Calculated properties

With DFT-LDA, we obtain for monoclinic CdZn6O7 (#12) (remark: doubtful: it includes the strain energy of another functional's geometry) a formation enthalpy of -1.47 eV atom⁻¹.

With PBE+D3(BJ), we obtain for HfSnS4 (P2/m) a formation enthalpy of -1.05 eV atom⁻¹.

With DFT (PBEsol), we obtain for monoclinic Mn5Pt3Ni4 (#6) (remark: not the ground state) a formation enthalpy of -0.06 eV atom⁻¹.

With TPSS, we obtain for GeSiO4 (Cmmm) (remark: doubtful: it includes the strain energy of another functional's geometry) a formation enthalpy of -2.19 eV atom⁻¹.

In the lab, GaP (cubic, F-43m) shows a formation enthalpy of -102 kJ/mol. With DFT (PBEsol), we obtain for hexagonal GaP a formation enthalpy of -0.40 eV atom⁻¹.

With PET-OMat-S (machine-learned potential), we obtain for rhombohedral CdNiSe2 (#160) a formation enthalpy of -0.27 eV atom⁻¹.

Calculations on D022 NbAl3 with rVV10+SOC (remark: doubtful: it includes the strain energy of another functional's geometry) yield a formation enthalpy of -0.42 eV atom⁻¹.

With SevenNet-l3i5 (machine-learned potential), we obtain for Mg4SnGeSi2O12 (P1) a formation enthalpy of -2.38 eV atom⁻¹.

With PET-OMat-S (machine-learned potential), we obtain for a 2D form of monoclinic MnNiCl2I2 (#8) (1 ML) (remark: doubtful: it includes the strain energy of another functional's geometry) a formation enthalpy of -0.69 eV atom⁻¹.

Calculations on CoAu3Cu2Sn6 (P-3m1) with vdW-DF-cx (remark: doubtful: it includes the strain energy of another functional's geometry) yield a formation enthalpy of -0.02 eV atom⁻¹.

With MACE-MPA-0+D3(BJ) (machine-learned potential), we obtain for YAl3O6 (R3) a formation enthalpy of -3.31 eV atom⁻¹.

With DFT (PBEsol), we obtain for orthorhombic CrFeRh2 (#47) (remark: doubtful) a formation enthalpy of -0.06 eV atom⁻¹.